crystal & symmetry & theory & remark & result \\
\hline
ScCu$_{5}$ & P6/mmm & SevenNet-0 (machine-learned potential) & - & lowest optical phonon at the zone centre (negative if imaginary) -47.31 cm⁻¹ \\
ZrTiPd & P4/nmm & MACE-MPA-0 (machine-learned potential) & without LO-TO splitting & highest zone-center phonon frequency 272 cm-1 \\
ordered Si$_{0.5}$Ge$_{0.5}$ & Pmma & GGA-PBEsol & - & volume 21.3 Å³/atom \\
Ba2N2Te & C2/m & rev-vdW-DF2 & - & volume 27.3 Å³/atom \\